Calculated properties

We ran rev-vdW-DF2 on r²SCAN+rVV10 geometries on Zr adatom on free-standing 1L 1H-MoTe$_{2}$ with one V_Mo point defect (remark: not checked against measurements; leaving the opening costs more) and found that its through-plane migration barrier across the sheet from the deepest site is 6.45 eV.
We ran r²SCAN+rVV10 on one N atom on free-standing monolayer h-BN with a six-atom hole (one ring) whose 6 rim atoms each carry one H (remark: r2SCAN+rVV10 missed the one such barrier measured; the atom probably desorbs more easily than it passes; assumes that the spin changes freely; changing places with one of the sheet's atoms may be far easier; a lower state that displaces an atom of the sheet isn't counted) and found that its activation energy for passage through the sheet from the lowest-energy site is 1.28 eV.
When one Pt atom on free-standing monolayer 1H-TaS2 with one Ta vacancy is calculated with r²SCAN+rVV10 on rev-vdW-DF2 geometries (remark: not checked against measurements; leaving the opening costs more; noisy, as this method makes the sheet falsely magnetic), the through-plane migration barrier across the sheet from the deepest site is 0.26 eV.